First-principles data

At the HSE06 with independent particles, at 589 nm level, ZnAl4As4Se (R3m) (wavelength: 589) shows a HSE06 refractive index at 589 nm (for photon energies below the direct gap) of 2.93 and a birefringence Δn at 589 nm from the HSE06 band structure (for a photon energy below the direct gap) of 0.020.

At the HSE06 with independent particles, at 589 nm level, Y3AlO6 (No. 36) (wavelength: 589) shows a HSE06 refractive index at 589 nm (for photon energies below the direct gap) of 1.859 and a birefringence Δn at 589 nm from the HSE06 band structure (for a photon energy below the direct gap) of 0.017.